DFT results

formula; symmetry; functional; density [g/cm³]; energy above competing phases [meV/atom]; cohesive energy [eV/atom]
BaSn(BO3)2; P63/m, no. 176; r²SCAN; 4.81; -24; 6.08